Computed values

Be2 Cd2 S3 Se1 in P3m1 | DFT-PBEsol (remark: doubtful) | static dielectric constant ε_0: 9.5
Ba1 F1 Mg1 O4 P1 in C2/c | DFT-PBEsol | static dielectric constant ε_0: 18.0
As1 Ca1 Na1 O4 in I-4 | DFT-PBEsol | static dielectric constant ε_0: 5.3
Lu2 Mg1 O6 Si1 in R-3 | DFT (r2SCAN) (remark: doubtful: two programs disagree under PBEsol) | static dielectric constant ε_0: 26.1